* IrNiCu (I4mm, #107): OFR2 density of electronic states g(E) within roughly 0.2 eV on either side of the Fermi level 1.301 states/eV per atom, Fermi velocity averaged over the Fermi surface 2.623 10⁵ m/s
* Mg3AuGa3Ge2 (P-62m, #189): HSE06 hybrid DFT density of electronic states g(E) within roughly 0.2 eV on either side of the Fermi level 0.226 states/eV per atom
* AgH (P63/mmc): HSE06 hybrid DFT density of electronic states g(E) within roughly 0.2 eV on either side of the Fermi level 0.079 states/eV per atom
* SrAu3Ga2 (P6/mmm, #191): MS1 density of electronic states g(E) within roughly 0.2 eV on either side of the Fermi level 0.408 states/eV per atom
* Hf2TiRh (P4/mmm, #123): r2SCAN meta-GGA density of electronic states g(E) within roughly 0.2 eV on either side of the Fermi level 1.148 states/eV per atom
* ScNiCuZn (F-43m, #216): HSE06 hybrid DFT density of electronic states g(E) within roughly 0.2 eV on either side of the Fermi level 0.448 states/eV per atom, Fermi velocity averaged over the Fermi surface 6.953 10⁵ m/s
* Zr2VS2Se4 (P3m1, #156): rVV10 density of electronic states g(E) within roughly 0.2 eV on either side of the Fermi level 0.384 states/eV per atom, spin polarization near the Fermi level 75.56 %, maximum local spin moment 1.284 μB
* NiAl5 (C2/m, #12): r2SCAN meta-GGA density of electronic states g(E) within roughly 0.2 eV on either side of the Fermi level 0.365 states/eV per atom, Drude ħω_p (rms average over x, y and z) 7.528 eV, direction-averaged ρλ 8.969 10⁻¹⁶ Ω m²
* ordered Zr2CS0.5Se0.5 (P-6m2, #187): GGA-PBEsol density of electronic states g(E) within roughly 0.2 eV on either side of the Fermi level 0.200 states/eV per atom, Voigt–Reuss–Hill shear modulus 119.2 GPa, VRH Young's modulus 290.9 GPa, stiffness matrix element C11 304.1 GPa, stiffness matrix element C12 93.41 GPa, stiffness matrix element C13 111.4 GPa
* Hf3S2Se2Te2 (P3m1, #156), -0.75% biaxial strain in the (0001) plane: rVV10 density of electronic states g(E) within roughly 0.2 eV on either side of the Fermi level 0.241 states/eV per atom, strain energy 1.139 meV per atom, mean biaxial stress (tension positive) -0.823 GPa
* Ni2Fe3 (Immm, #71): rev-vdW-DF2 density of electronic states g(E) within roughly 0.2 eV on either side of the Fermi level 0.925 states/eV per atom, spin polarization near the Fermi level -29.10 %, maximum local spin moment 2.464 μB [experimental value: Fe0.6Ni0.4 (alloy, Fm-3m): ordered moment 2.44 μB (polycrystal, for Fe, 298 K, disordered, neutron scattering)]
* InAlSe2Te (Cm, #8), +1.6% biaxial strain in the (001) plane, other dimensions held: TM density of electronic states g(E) within roughly 0.2 eV on either side of the Fermi level 0.049 states/eV per atom
* EuIr2Ge2 (I4/mmm, #139): MS-PBEl density of electronic states g(E) within roughly 0.2 eV on either side of the Fermi level 0.749 states/eV per atom, spin polarization near the Fermi level 60.43 %, maximum local spin moment 6.490 μB
* NiB (Cmcm), +1.5% shear strain between [010] and [100]: SCAN density of electronic states g(E) within roughly 0.2 eV on either side of the Fermi level 0.272 states/eV per atom, Fermi velocity averaged over the Fermi surface 4.819 10⁵ m/s
* MgSnCu3Ag (R3m, #160): HSE12s density of electronic states g(E) within roughly 0.2 eV on either side of the Fermi level 0.134 states/eV per atom
* ScNb2B6 (P6/mmm): GGA-PBEsol density of electronic states g(E) within roughly 0.2 eV on either side of the Fermi level 0.207 states/eV per atom, Voigt–Reuss–Hill shear modulus 238.3 GPa, VRH Young's modulus 553.0 GPa, stiffness matrix element C11 610.5 GPa, stiffness matrix element C12 85.99 GPa, stiffness matrix element C13 151.4 GPa